Calculated properties

RPBE on rescaled r2SCAN geometries run on cubic TaC (Fm3̄m), free-standing 0.42 nm diameter [110] nanowire, Ta₂C₂ per period, 4 atoms in total (remark: not checked against measurements) finished: E − E_bulk per atom at 0 K = 1.977 eV per atom, surface excess energy based on nominal area at 0 K = 2.97 J m⁻²